Computed values

tetragonal BaSc2As2 (I4/mmm) | HSE | ΔHf: -1.21 eV atom⁻¹
Y4Ga2O (I4/mmm) | DFT-LDA | ΔHf: -1.34 eV atom⁻¹
trigonal Sc2AuGa3 (P3m1) | HSE | ΔHf: -0.74 eV atom⁻¹
orthorhombic Sr2Mg2HfScPt4 (C222) | PET-OMat-S (machine-learned potential) | ΔHf: -0.88 eV atom⁻¹
ZnPdAu6 (I4/mmm) | GGA-PBEsol | ΔHf: -0.13 eV atom⁻¹
trigonal SrVZnF6 (P312) | GGA-PBEsol | ΔHf: -2.86 eV atom⁻¹
hexagonal BaCuBi (P-6m2) | PET-OMAD-S (machine-learned potential) | ΔHf: -0.52 eV atom⁻¹
hexagonal Sc3O (P6_322) | r²SCAN | ΔHf: -1.58 eV atom⁻¹
rhombohedral Mg2TiGeSe6 (R3) | HSE | ΔHf: -0.89 eV atom⁻¹
orthorhombic Ag2CdHfSe2Te2 (Fmm2) | r²SCAN | ΔHf: -0.57 eV atom⁻¹
AlSiSe (R-3m) | optB88-vdW | ΔHf: -0.56 eV atom⁻¹
orthorhombic ZrGe2C3 (Imm2) | GGA-PBEsol | ΔHf: 0.36 eV atom⁻¹